DFT results

* pristine (100) surface of TiN, reaction [C2H5O]* + Mo(NtBu)2(NMe2)2 → NMe2* + [C2H5O]Mo(NtBu)2(NMe2) (Mo(NtBu)2(NMe2)2 = bis(tert-butylimido)bis(dimethylamido)molybdenum) at a full inhibitor layer of ethanol (bound by EtOH → C2H5O* + ½ H2; 6.7 per nm²), less one molecule per cell,, supercell area of 1.78 nm²: rev-vdW-DF2//r2SCAN+rVV10 (remark: not checked against measurements; from a constrained structure, not a true saddle) transition-state energy referenced to the reactants at infinite separation 2.39 eV, activation energy from the adsorbed state 2.95 eV
* Cu(110) slab with a single Ti-for-Cu substitution at 3.7 Å depth: BEEF-vdW on rescaled rev-vdW-DF2 geometries (remark: the same calculation in rev-vdW-DF2 missed its lab check on pure metals) E_f(Ti_Cu) with respect to solid Ti and Cu 0.30 eV
* InGaZnO4 (IGZO) in #10, substitutional lithium impurity at the zinc site complexed with a substitutional nitrogen impurity at the oxygen site, Ga and Zn ordered in rows, charge +1, spin 1/2, on the O site with 2 Ga and 2 Zn at a mean 2.03 Å, about C1 symmetry, nucleus: Ga with 4 O at 1.87 to 2.06 Å and 1 N at 2.10 Å, 2.1 Å from the atom with the most spin: hybrid DFT (HSE06) (remark: this charge is never the stable one) nuclear quadrupole coupling constant (NQCC) of gallium-69 19.8 MHz, η 0.38, local spin population from Voronoi analysis 0.012 electrons, PAW-sphere s spin population of the atom 0.001 electrons, integrated p spin density inside the atomic PAW sphere 0.006 electrons, d contribution to the site's PAW-sphere spin magnetisation 0.007 electrons
* bare Au(111) surface, ordered monolayer of the thiol C12H10S (R-SH → RS* + ½ H2, R = biphenyl-4-yl), surface density 4.58 molecules per nm², 2 in each cell: rev-vdW-DF2 (remark: not checked against measurements; without the herringbone reconstruction) work function of the bare surface 5.48 eV
* wz-GaN:Zn,Si with 16.7% Zn and 16.7% Si as percentages of all cation sites, stress-free, single Ga32Zn8Si8N48 special quasirandom structure, lowest-barrier path found without constraints for polarization reversal in 48 formula units: r2SCAN+rVV10 saddle-point volume per cation site 22.51 Å^3, c/a at the transition state 1.650, computed band gap (at the transition state) 1.74 eV
* gas-phase dissociation Ge(iPr)Cl3⁻ → Ge(iPr)Cl2 + Cl⁻: ωB97M-V//ωB97X-D3(BJ) (remark: not checked against measurements) D(0 K) 1.68 eV
* amorphous InZnO_x (In/Zn = 1/2), Zn atom (neighbours O at 1.93, 1.94, 2.07 and 2.08 Å; H at 1.79 Å; nearest metal Zn at 2.99 Å; 1.79 Å from the defect) at interstitial H (charge 0; as H on metal; nearest metals Zn at 1.8 Å, Zn at 2.0 Å, In at 2.2 Å, Zn at 3.1 Å and Zn at 3.1 Å): DFT (r2SCAN) (remark: a learned potential made the glass; the structure isn't a minimum in HSE06; the isotropic part lacks core polarization; this form is never the stable one in HSE06) isotropic ⁶⁷Zn hyperfine coupling constant -52.8 MHz, zinc-67 principal hyperfine parameter A of smallest magnitude -43.3 MHz, intermediate-magnitude principal value of the ⁶⁷Zn hyperfine tensor -45.8 MHz, largest-magnitude ⁶⁷Zn A-tensor principal component -69.4 MHz
* amorphous Ga2O3, Ga atom (neighbours O at 1.80, 1.83, 1.85 and 1.86 Å; nearest metal Ga at 2.99 Å; 3.25 Å from the defect) at an O vacancy (charge +1; the missing O was bonded to 3 Ga; nearest metals Ga at 1.9 Å, Ga at 2.2 Å, Ga at 2.3 Å, Ga at 3.3 Å and Ga at 3.4 Å): DFT (r2SCAN) (remark: a learned potential made the glass; this form is never the stable one in HSE06) integrated s spin density within the atom's PAW sphere -0.001 electrons, p component of the local spin magnetization in the PAW sphere -0.001 electrons, l = 2 spin population in the atom's PAW augmentation sphere 0.000 electrons
* clean Mo(110) surface, tetrakis(dimethylamido)hafnium adsorbed on a full inhibitor layer of bis(dimethylamino)dimethylsilane (bound by SiMe2(NMe2)2 → SiC6H17N2* + ½ H2; 2.0 per nm²), supercell area of 1.54 nm²: rev-vdW-DF2//r2SCAN+rVV10 (remark: not checked against measurements) ΔE_ads for the molecularly adsorbed state (negative = stable) -0.56 eV
* TiO2 in its rutile form, (001) film clamped to the lattice of RhO2, space group P42/mnm, the ideal rutile cell's axes a ≤ b, single domain at 0 K and fixed strain: DFT (PBEsol) (remark: the same calculation in r2SCAN+rVV10 missed its lab check; undoped rutile TiO2 comes out much too soft) Tr(ε_static)/3 266, total (electronic + ionic) out-of-plane dielectric constant 391, static k-value in the a direction 204, ε_b(0) 204, total (ionic + electronic) dielectric constant in the c direction 391
* phosphosilicate glass with one P to eight Si (modelled as Si32P4O74), reaction Si-O + H2O → Si-OH + H-O of one molecule with one Si-O bond, at one 1.62 Å bond picked as typical, with the attacked Si bonded to 4 O, and the leaving O to 2 Si at an angle of 137° to the bond: PBE0-D3(BJ) on r2SCAN+rVV10 geometries (remark: barely checked against measurements; the glass is a bond-switching model; probably about 0.2 eV too low, to judge by coupled cluster on molecules) activation energy E_a from the lowest-energy pre-reaction state at the bond 1.89 eV
* clean Ru(0001) surface, tricarbonyl(1,3-cyclohexadiene)ruthenium adsorbed on a full inhibitor layer of acetylacetone (enol) (bound by Hacac → C5H7O2* + ½ H2; 2.5 per nm²), supercell area of 1.57 nm²: transition-state theory on rev-vdW-DF2//r2SCAN+rVV10 (remark: not checked against measurements; with estimated vibrations) k_B T² d ln k_des/dT for molecular desorption at 250 °C 0.56 eV, log10(k_des/s⁻¹) for molecular desorption at 150 °C 11.4, log10(k_des/s⁻¹) for molecular desorption at 250 °C 12.7
* amorphous Al2O3 surface with an F coverage of 7.2 nm⁻², reaction Al(PMe3)* + 3 F* → Al vacancy + AlF3(PMe3)(g) at a top Al atom (originally bonded to 2 O and 2 F), cell area 1.11 nm²: ωB97M-V//r2SCAN+rVV10 (remark: not checked against measurements; one patch of a glass that a learned potential made; the surface is metastable, as it has a lower form) desorption energy of the volatile etch product 3.22 eV
* amorphous In-Zn oxide (In:Zn = 1:3), O atom (bonded to 2 In and 1 Zn at 1.95 to 2.25 Å), defect-free, quenched sample 1: LAK on r2SCAN geometries (remark: such values missed their lab check; a learned potential made the glass) ¹⁷O QCC (C_Q) -4.46 MHz
* baddeleyite-type hafnia, substitutional tin impurity at the hafnium site, charge 0, atom: O with 3 Hf at 2.11 to 2.20 Å and 1 Sn at 2.39 Å, 2.4 Å from the defect: HSE06 ΔSCF on r2SCAN geometries (remark: such values missed their lab check) oxygen 1s core-electron binding energy minus its value at the same site in the defect-free lattice -0.30 eV, O 1s core-level shift with respect to the site-averaged pristine bulk value -0.04 eV
* gas-phase reaction ReBr5 → ReBr4 + Br: CCSD(T)//PBE0-D3(BJ) (remark: a ground state's spin is unsure) BDE at 298 K 195.3 kJ/mol
* first intermediate in the aqueous cleavage of the Si-O bond of Si(CH=CH2)(OH)2-OSiH3 (a cluster model of a low-k film or a silane's monolayer) by HF, 3 further explicit waters, etchant at 1 mol/L, associative path; at this point: adduct: B3LYP-D4/C-PCM silicon–oxygen separation along the bond to the leaving group 1.796 angstrom, length of the new Si-F bond 1.764 angstrom, bond angle between the newly attached and departing groups 175 degrees
* amorphous GaZnO_x (Ga/Zn = 5/1), Zn atom (neighbours O at 1.94, 1.98, 2.10, 2.10 and 2.36 Å; nearest metal Ga at 2.81 Å; 7.09 Å from the defect) at an O vacancy holding one H (charge 0; as H on metal; the missing O was bonded to 3 Ga; nearest metals Ga at 1.7 Å, Ga at 1.8 Å, Ga at 2.4 Å, Ga at 3.4 Å and Ga at 3.7 Å): LAK on r2SCAN geometries (remark: not checked against measurements; a learned potential made the glass; the isotropic part lacks core polarization; this form is never the stable one in HSE06) isotropic ⁶⁷Zn hyperfine coupling constant 7.4 MHz, zinc-67 principal hyperfine parameter A of smallest magnitude 6.3 MHz, intermediate-magnitude principal value of the ⁶⁷Zn hyperfine tensor 6.7 MHz, largest-magnitude ⁶⁷Zn A-tensor principal component 9.1 MHz
* cubic boron arsenide, vacancy on the boron sublattice, total spin moment of 3 μB in the 0 charge state and 2 μB in the -1 charge state: DD-r2SCAN (remark: the spin is unsure; such barriers missed their lab check, and real ones can be far lower) Marcus barrier for electron capture in charge state 0 1.70 eV, Marcus hole-capture barrier, q = -1 0.50 eV
* gas-phase reaction IrCp(CO)2 → IrCp(CO) + CO: a collision-limit estimate on r2SCAN-D4//PBE0-D3(BJ) (remark: not checked against measurements; a ground state's spin is unsure) upper-limit estimate of log10(k_∞ / s⁻¹) at T = 200 °C -14.4, upper-limit estimate of log10(k_∞ / s⁻¹) at T = 300 °C -8.7, upper-limit estimate of log10(k_∞ / s⁻¹) at T = 400 °C -4.6
* SiCl4 on the Si0.5Ge0.5(100) surface bearing OH on Si and H on Ge of every dimer in the alternate-side configuration, intact molecule, surface coverage 0.82 nm^-2: RPBE-D3//r2SCAN+rVV10 (remark: not checked against measurements; one random arrangement of the alloy) binding energy to the surface (negative if bound) -0.37 eV
* Rh(CO)3* → Rh(CO)2* + CO* on Rh(111): optB88-vdW//rev-vdW-DF2 (remark: the same calculation in rev-vdW-DF2 missed its lab check) activation energy (E_a) relative to the adsorbed reactant state 0.20 eV
* TiSi (titanium monosilicide) in #62, V_Ti–C complex, C adjacent to 2 Si and 3 Ti, E_f(vacancy) included, reference states: C(diamond) for the solute, pure Ti for the removed atom: PBEsol on rescaled r2SCAN geometries (remark: not checked against measurements) energy of solution ΔE_sol (ZPE not included) 4.56 eV
* HfO2 + 6.25 at.% Sc (cation basis), orthorhombic Pbca, antipolar, with 1.56% of O sites empty to balance the dopant charge, cell and ions relaxed to zero stress, single Hf30Sc2O63 SQS cell: r2SCAN+rVV10 average AIM (Bader) charge of Sc 2.11 e, average AIM (Bader) charge of Hf 2.73 e, average AIM (Bader) charge of O -1.37 e